Computed values

Compound, System, Method, Remark, Energy relative to the polar form [meV per 5-atom cell]
α-In2Se3-structured Ga2S3 single layer, "at +2% biaxial strain, in a form with sixfold metals and the middle anion centred (AbCaB), on the polar form's lattice", LDA, not checked against measurements, 413.52
monolayer α-In2Se3, "at +2% biaxial strain, in a form that is polar, but stacked as AbBaC, on the polar form's lattice", LDA, not checked against measurements, 7.42
α-In2Se3-structured Ga2Se3 single layer, "at -4% biaxial strain, in a form that is polar, but stacked as AbBaC, on the polar form's lattice", LDA, "not checked against measurements; the gap closes away from the polar form, so it's sensitive to the k-mesh", 24.92
α-In2Se3-structured In2S3 single layer, "in a form that is polar, but stacked as AbBaC, on its own relaxed lattice", LDA, not checked against measurements, 7.46